Q: What does G0W0 from r²SCAN give for Sr3Sn4S5 in R-3m (start: r²SCAN)?
A: The least direct gap by G0W0 from r2SCAN is 0.79 eV and the excess of the least direct gap over the band gap by G0W0 from r2SCAN is 0.00 eV.

Task: estimate the r²SCAN+rVV10 result for MgIn2SnAs4 in I-42m.
Answer: shear modulus 26 GPa and Young's modulus 69 GPa